First-principles data

We ran HSE06 on HfGe (P63/mmc) (started as wurtzite) and found that its electronic density of states near the Fermi level (within about 0.2 eV) is 0.129 states/eV per atom.
When BaCu2Si (R-3m) is calculated with MACE-MPA-0 (machine-learned potential) (remark: without LO-TO splitting), the highest phonon wavenumber at q = 0 (without LO–TO splitting) is 281 cm⁻¹.
When Ca2AuBi (Fm-3m) is calculated with PET-OMAD-S (machine-learned potential) (remark: without LO-TO splitting), the highest phonon wavenumber at q = 0 (without LO–TO splitting) is 177 cm⁻¹.
When InAlO3 (R3m) is calculated with LDA, the lowest q = 0 optical phonon frequency ν_opt (minus sign if imaginary) is 183.4 cm⁻¹.
We ran PBEsol on KSbF6 (R-3) and found that its second-order elastic constant C33 is 24.41 GPa, its second-order elastic constant C44 is 6.45 GPa, its ν (Hill average) is 0.296, its longitudinal wave velocity of the polycrystalline aggregate is 2.455 km s⁻¹, its polycrystalline shear wave velocity is 1.322 km s⁻¹ and its Debye temperature ΘD from the average sound velocity is 175.6 K.
We ran r²SCAN+D3(BJ)+SOC on LaCaCu2Ga2 (P-3m1) and found that its enthalpy of formation is -0.4 eV atom⁻¹.
When LaYPdZn (F-43m) is calculated with PBEsol, the average volume per atom is 23 A^3/atom.
We ran HSE06 on SnCSi (Imm2) (+2.4% biaxial strain in the (001) plane, other dimensions held) and found that its electronic density of states near the Fermi level (within about 0.2 eV) is 0.103 states/eV per atom, its energy relative to the unstrained structure is 15.11 meV/atom and its mean in-plane normal stress in the tension-positive convention is 5.590 GPa.
When Pt2ZnAl (P4/mmm) is calculated with AM05, the enthalpy of formation is -0.8 eV atom⁻¹.
When NbMoN2 (Pmc21) is calculated with r2SCAN, the average volume per atom is 10 A^3/atom.
We ran PBEsol on Mg2AlBiO6 (R3) and found that its bulk modulus B0 is 162 GPa.
When ScHfW4 (F-43m) is calculated with LDA, the electronic density of states near the Fermi level (within about 0.2 eV) is 0.632 states/eV per atom.